## perovskite CaTiO3 with 6 Ba for Ca and 6 Zr for Ti in 8 formula units, one quasi-random cell, stress-free, space group P1, pseudocubic axes a ≤ b ≤ c
DFT (LDA) results
remark: not checked against measurements
cell length a: 4.052 Å
b lattice parameter: 4.059 Å
unit-cell edge length c: 4.090 Å
Vf.u.: 67.29 Å3

## reaction of Si(OH)3–OSiH3 (model compound for SiO2) with H3PO4 and the H3O⁺ ion that cleaves the Si–O linkage in water, 3 additional explicit water molecules, 1 M preassociated etchant, associative pathway
LC-ωPBE-D3(BJ)/SMD//B3LYP-D4 results
remark: this method missed its lab check; a lower path may exist
ΔG‡(25 °C, largest rise from reactants or any earlier minimum): 73.0 kJ/mol
common logarithm of the transition-state theory (TST) rate per bond per second with 1 molar pre-associated etchant at 25 °C: 0.0